Calculated properties

Q: What does DFT (LDA) give for the (101) surface of HfTiCu [P4/mmm] (11.7 Å film)?
A: The DOS within ~0.2 eV of E_F is 0.889 states/eV per atom.

Q: What does DFT (r2SCAN) give for the (110) surface of CaAg2In [Fm-3m] (9.8 Å film)?
A: The DOS within ~0.2 eV of E_F is 0.477 states/eV per atom.

Task: estimate the HISS result for a (110) surface slab of Ta-Rh-Al compound TaRh₂Al (~10 Å thick).
Answer: DOS within ~0.2 eV of E_F 0.470 states/eV per atom

Q: What does DFT (PBEsol) give for the (001) surface of Ca4Mg [P-421c] (15.4 Å film) (remark: doubtful)?
A: The DOS within ~0.2 eV of E_F is 1.246 states/eV per atom.

Task: estimate the DFT (PBEsol) result for the (1 1 0) Heusler AlCu₂Ti surface (4.2-Å-thick slab).
Answer: DOS within ~0.2 eV of E_F 0.885 states/eV per atom

Q: What does DFT (PBEsol) give for millerite (NiS) [R3m]?
A: The DOS within ~0.2 eV of E_F is 0.487 states/eV per atom.

Task: estimate the DFT (LDA) result for a (101̄0) slab of lithium thallium titanium chloride LiTl₂TiCl₆ [R3̄] (8.0-Å-thick slab).
Answer: DOS within ~0.2 eV of E_F 0.646 states/eV per atom, spin polarisation near the Fermi level 99.99 % and largest local spin magnetic moment μ_spin 0.888 μB

Q: What does SCAN+rVV10 give for a (1 0 0) slab of titanium indium nitride Ti₃InN [C2/m] (17.7-Å-thick slab)?
A: The DOS within ~0.2 eV of E_F is 0.764 states/eV per atom.

Q: What does hybrid DFT (HSE06) give for the (100) surface of Ba5Mg [C2/m] (13.6 Å film)?
A: The DOS within ~0.2 eV of E_F is 1.335 states/eV per atom.

Q: What does DFT (LDA) give for the zirconium niobium nickel phosphide ZrNbNiP [P2₁/m]?
A: The DOS within ~0.2 eV of E_F is 0.803 states/eV per atom.

Q: What does DFT (PBEsol) give for the (001) surface of Cu2InSi [P21/m] (12.5 Å film)?
A: The DOS within ~0.2 eV of E_F is 0.357 states/eV per atom.

Q: What does hybrid DFT (HSE06) give for MnB4 [Pnnm]?
A: The DOS within ~0.2 eV of E_F is 0.055 states/eV per atom, the spin polarisation near the Fermi level is -21.06 % and the largest local spin magnetic moment μ_spin is 0.795 μB.